First-principles data

alpha-aluminum(III) oxide (R-3c), Al-site Cr, charge +1, spin 1, about C1 symmetry, nucleus: Al with 6 O at 1.83 to 2.02 Å, 2.83 Å from the atom with the most spin by hybrid DFT (HSE06) (remark: the sign means little, as η is near 1) → aluminum-27 nuclear quadrupole coupling eQV_zz/h -2.31 MHz, EFG asymmetry (Vxx − Vyy)/Vzz 0.95
aluminium nitride, Al-site Zn neighboring Al-site Ca, charge +1, spin 3/2, about Cs symmetry, nucleus: Al with 4 N at 1.86 to 1.89 Å, 3.97 Å from the atom with the most spin, mean of 2 alike by DD-PBE0 on HSE06 geometries (remark: a state with opposed spins is lower; the ground state is unsure) → aluminum-27 nuclear quadrupole coupling eQV_zz/h -3.30 MHz, net spin within the atom's Voronoi cell -0.002 electrons
hafnium zirconate (Pc), Hf-site W neighboring Hf-site Al, polar orthorhombic phase, Hf and Zr in alternate (001) planes, charge 0, spin 1/2, about C1 symmetry, nucleus: Al with 6 O at 1.89 to 2.13 Å, part of the defect, 3.76 Å from the atom with the most spin by PBEsol on HSE06 geometries (remark: the sign means little, as η is near 1) → aluminum-27 nuclear quadrupole coupling eQV_zz/h 2.80 MHz